Computed values

With GGA-PBEsol, we obtain for MnS [Fm-3m] (remark: not the ground state) a DOS within ~0.2 eV of E$_{F}$ of 0.607 states/eV per atom, a mean Fermi velocity ⟨v$_{F}$⟩ of 5.772 10⁵ m/s, a spin polarization near E$_{F}$ of -19.69 % and a highest spin moment of any atom of 3.878 Bohr magnetons. When it is measured, the ordered moment is 5 μB (α, for Mn, low temperature, neutron diffraction). Calculations on PtSn4 [Ccce] with GGA-PBEsol yield a DOS within ~0.2 eV of E$_{F}$ of 0.316 states/eV per atom. With PBEsol+SOC, we obtain for B2 YZn [No. 221] a DOS within ~0.2 eV of E$_{F}$ of 1.140 states/eV per atom and a mean Fermi velocity ⟨v$_{F}$⟩ of 2.897 10⁵ m/s. With DFT-LDA, we obtain for rock-salt AlAs [No. 225] a DOS within ~0.2 eV of E$_{F}$ of 0.391 states/eV per atom and a mean Fermi velocity ⟨v$_{F}$⟩ of 7.496 10⁵ m/s.